Formula & System & Theory & Remark & C_Q(⁷¹Ga) [MHz] & η (EFG) \\
\hline
amorphous InGaZnO4 with a low mass density of 5.24 g cm⁻³ & Ga atom (with a share of the trapped electrons; neighbours O at 1.84, 1.84 and 2.00 Å; nearest metal Ga at 2.42 Å; 3.32 Å from the defect) at interstitial H (charge -1; as a hydroxyl; nearest metals Zn at 2.5 Å, Ga at 2.7 Å, In at 2.9 Å, Ga at 3.3 Å and Ga at 3.6 Å) & r2SCAN & such values missed their lab check; a learned potential made the glass; metals trap two of the electrons, and in HSE06 such forms are almost never as stable as charge +1; includes a lasting rearrangement of the glass & 25.8 & 0.33 \\